Within r2SCAN+rVV10 with HSE06 band edges, In on the Cd site in stannite Ag2CdSnS4 (at the defect's most favorable μ limit) is found to have a defect formation energy E^f for a mid-gap Fermi level of 0.32 eV.
Within r2SCAN with HSE06 band edges, La on the Y site in Y6SeO12 in R-3 (chemical potentials set by the host's decomposition products) (remark: further charges may be stable) is found to have a defect formation energy E^f for a mid-gap Fermi level of 0.84 eV.
As vacancy in Ca4As3 in Pbam (site 4f at 0 0.5 0.12, in the growth that favours it most) was studied in r2SCAN+rVV10 with HSE06 band edges, where its defect formation energy E^f for a mid-gap Fermi level equals 1.25 eV.
Within r2SCAN+rVV10 with HSE06 band edges, a N monovacancy in ZnC6H2O4N2·2H2O in P-1 (chemical potentials set by the host's decomposition products) (remark: further charges may be stable) is found to have a defect formation energy E^f for a mid-gap Fermi level of 2.02 eV.
Interstitial H in CdBe2Se3 in Fdd2 (in the growth that favours it most) was studied in r2SCAN with HSE06 band edges, where its defect formation energy E^f for a mid-gap Fermi level equals 2.15 eV.
Within r2SCAN with HSE06 band edges, S vacancy in SrAg2SiS4 in I222 (in the growth that favours it most) (remark: further charges may be stable) is found to have a defect formation energy E^f for a mid-gap Fermi level of 1.62 eV.
Within r2SCAN+rVV10 with HSE06 band edges, I on the Te site in BaPdTe in I41md (at the defect's most favorable μ limit) is found to have a defect formation energy E^f for a mid-gap Fermi level of 1.07 eV.
Within r2SCAN+rVV10 with HSE06 band edges, Pr on the La site in LaBi3Se6 in P21/m (at the defect's most favorable μ limit) is found to have a defect formation energy E^f for a mid-gap Fermi level of 0.03 eV.